AgHg2BSe4 [I-4] was studied in r2SCAN+rVV10, where its volume per atom equals 23.7 Å^3/atom.
Within r²SCAN, orthorhombic Na₅BaHg₂ [Immm, No. 71] is found to have a volume per atom of 33.8 Å^3/atom.